Simulation summary

CeAsO3 in P21/c by r2SCAN+U -> electron effective mass m* 50.00 m_e
rhombohedral Cr1 H6 K3 O6 in R$\bar{3}$c by r2SCAN+U -> electron effective mass m* 0.59 m_e